Calculated properties

- pre-reaction complex of the gas-phase oxidative addition Ru(PF₃)₄ + HCl → RuHCl(PF₃)₄, 2S+1 = 1: PW6B95-D3(BJ)//ωB97X-D3(BJ) (remark: not checked against measurements) enthalpy at 298 K relative to the separated reactants -41.0 kJ/mol
- intermediate species formed as MoO(NH₂)₃Cl and NH₃ undergo gas-phase protonolysis to MoO(NH₂)₄ and HCl, singlet, whose only reacting bonds are the old H-N and the new Mo-N, off the path: PBE0-D3(BJ)//ωB97X-D3(BJ) (remark: not checked against measurements) enthalpy at 298 K relative to the separated reactants 16.9 kJ/mol